DFT results

* sodium stannate (C2/m, monoclinic): DFT-r2SCAN shear modulus 61.7 GPa, Young's modulus 152 GPa
* Na11Li(PO4)4 (P-421c, tetragonal): DFT-r2SCAN net moment 0.00 μB per atom